First-principles data

Within DD-r²SCANH, the neutral point defect V_O in tetragonal HfZrN2O in I4mm, no. 107 (25 atoms/cell) is found to have a calculated energy of the lowest unoccupied state relative to the highest occupied state of 1.967 eV.

A sheet of SrO4Cl2 in Ccce (2 layers) was studied in vdW-DF3-opt2, where its CBM depth below vacuum equals 2.07 eV.

The (001) surface of Rh5NiIn6 in P2/m (6.8 Å film) was studied in r²SCAN (remark: doubtful: the k-mesh, or the interpolation on it, may be too coarse), where its electron work function equals 4.68 eV.

Within HSE, Ni substituting for Au (next to 11 Au, 1 Pt and 1 Sr) in SrPtAu11 in P-1 (1 in 22) is found to have an energy of substitution of 0.89 eV.

Within MACE-MPA-0 (machine-learned potential), S substituting for P in Ga4NPAs2 in Pmm2 (1 in 4) is found to have an energy of substitution of -0.48 eV.

trigonal Ba3Se2Po (10-10) in P-3m1, no. 164 (film 16.4 angstroms in thickness) was studied in HSE, where its calculated direct gap E_g,dir equals 2.044 eV.

The (110) surface of MgMnAu2 in P4/mmm (11.3 Å film) was studied in LDA (remark: doubtful: it includes the strain energy of another functional's geometry), where its surface energy σ equals 1.26 J/m².

The point defect W_Cr in orthorhombic CrIr5 in Cmmm, no. 65 (on 1 of 6 sublattice sites) was studied in HSE, where its electronic density of states near the Fermi level (within about 0.4 eV) equals 0.596 states/eV per atom, its spin polarisation in the vicinity of the Fermi level equals 21.04 %, its net μ_spin per cell equals 6.811 μ_B and its maximum spin magnetic moment on a single atom equals 3.023 μ_B.

Within HSEsol, LaRhSi in P213 is found to have an electronic density of states near the Fermi level (within about 0.4 eV) of 0.313 states/eV per atom.

The point defect Zn_Co (site 1 of 3) in monoclinic TiRu2IrCo4 in C2/m, no. 12 (on 1 of 16 sublattice sites) was studied in HSE (remark: doubtful: the cells may be in different spin or electronic states, so their differences needn't come from the stated change), where its electronic density of states near the Fermi level (within about 0.4 eV) equals 0.413 states/eV per atom and its net μ_spin per cell equals 32.99 μ_B.

An ultrathin sheet of monoclinic WMo2S6 in Cm, no. 8 (4 monolayers) was studied in LDA, where its electron effective mass equals 0.40 m0.

Vanadium substituting for molybdenum in cubic Ta2WMo in Fm-3m, no. 225 (on 1 of 8 sublattice sites) was studied in optB88-vdW, where its electronic density of states near the Fermi level (within about 0.4 eV) equals 0.809 states/eV per atom.

Within r²SCAN+rVV10, hexagonal Sc3RhAl3Si2 (10-10) in P-62m, no. 189 (film 22.8 angstroms in thickness) is found to have an electronic density of states near the Fermi level (within about 0.2 eV) of 0.345 states/eV per atom.

Within r²SCAN+SOC, the (0001) surface of ZrTi6Ge4 in R-3m (21.1 Å film) is found to have an electron work function of 4.66 eV.

A (110) slab of GdCu2In (thickness of about 9 Å, with substitution of the outermost Gd by Hf) was studied in r²SCAN, where its electronic density of states near the Fermi level (within about 0.2 eV) equals 0.558 states/eV per atom, its spin polarisation in the vicinity of the Fermi level equals 1.38 % and its maximum spin magnetic moment on a single atom equals 7.130 μ_B.

A sheet of CBiO3 in R-3m (2 layers) was studied in TASK, where its CBM depth below vacuum equals 2.09 eV.

Within MS1, the neutral point defect Cu_Al in rhombohedral Nb2CuAl3 in R-3m, no. 166 (24-atom supercell, referenced to the pure elements) (remark: doubtful: it includes the strain energy of another functional's geometry) is found to have a formation energy of 0.69 eV.

monoclinic CsRbSb2S4 (100) in C2, no. 5 (film 19.7 angstroms in thickness) was studied in GGA-PBEsol, where its CBM depth below vacuum equals 2.85 eV.

Within r²SCAN, monoclinic Sr3Pd2Ge4 (001) in C2/m, no. 12 (film 17.5 angstroms in thickness) is found to have an electronic density of states near the Fermi level (within about 0.2 eV) of 0.367 states/eV per atom.

Within GGA-PBEsol, hexagonal Mn6Cu5AuGa6 in P-62m, no. 189 (intermediate defect pair) is found to have a unit cell dimension a of 7.176 Å, a lattice parameter c of 10.59 Å and a shortest Au···Au pair distance d_min of 4.143 Å.

monoclinic Rh2CoRu5Ni4 in Cm, no. 8 was studied in r²SCAN, where its E_f equals 0.14 eV atom⁻¹.

Within GGA-PBEsol, the point defect Mn_Mg in tetragonal Mg2PdZn5 in I4/mmm, no. 139 (on 1 of 8 sublattice sites) is found to have an electronic density of states near the Fermi level (within about 0.4 eV) of 0.336 states/eV per atom, a spin polarisation in the vicinity of the Fermi level of -14.37 % and a maximum spin magnetic moment on a single atom of 3.183 μ_B.

Within HSE12s, the (110) surface of Ti2MoPd in Fm-3m (8.8 Å film) is found to have an electronic density of states near the Fermi level (within about 0.2 eV) of 0.571 states/eV per atom.

The point defect As_S (site 1 of 3) in hexagonal Ga2S3 in P6_1, no. 169 (on 1 of 18 sublattice sites) was studied in HSE03 (remark: doubtful), where its calculated energy of the lowest unoccupied state relative to the highest occupied state equals 0.891 eV.